Computed values

ZnLaSn (space group I4/mmm) by HSE06 hybrid DFT (remark: doubtful: it includes the strain energy of another functional's geometry) → formation energy -0.62 eV per atom
SnGe12Si3 (space group P3m1), +3% biaxial strain in the (0001) plane, other dimensions held by DFT (PBEsol) → energy relative to the unstrained cell 21.05 meV/atom, mean in-plane stress, positive in tension 4.507 GPa
VRh (space group Cmmm), +3% (100) biaxial strain by MS2 → computed band gap 0.00 eV
Ta₂VCN₂ (space group Pm) by HSE06 hybrid DFT → density of states within about 0.2 eV of the Fermi level 0.193 states/eV per atom
TiGaSi (space group Cmcm) by r2SCAN+SOC → volume 14.9 Å³ per atom
W2CoPt (space group Pmm2) by DFT (PBEsol) → formation energy -0.10 eV per atom
KNbSe₃ (space group R3̄) by r2SCAN meta-GGA → computed band gap 1.22 eV
Lu₂C₃N₆ (space group C2/m) by HLE17 → mean electron effective mass 0.87 electron masses
Be₃CdSe₂Te₂ (space group R3m) by DFT (PBEsol) → formation energy -0.47 eV per atom
SrAgPdGe₂ (space group I4̄m2) by PET-MAD-S 1.6 (machine-learned potential) → lowest optical phonon at the zone centre (negative if imaginary) 60.47 cm⁻¹
Pd₂GaAl₂ (space group C2/m) by r2SCAN+rVV10 → density of states within about 0.4 eV of the Fermi level 0.225 states/eV per atom
MgZn₅O₆ (space group P31m) by DFT (PBEsol) → lowest optical phonon at the zone centre (negative if imaginary) 95.92 cm⁻¹